Task: estimate the HSE12 result for a sheet of GaTeSiAs (two layers, parallel, Te over Si) (remark: doubtful).
Answer: EA 4.38 eV

Task: estimate the BEEF-vdW result for CuBa2LiO4 (P4/mmm) (remark: doubtful).
Answer: hole effective mass mh* harmonically averaged over directions 1.199 m₀